Simulation summary

* Nb2Co in I4/mcm, (312) surface, no spin: r2SCAN meta-GGA specific surface energy 2.72 J/m2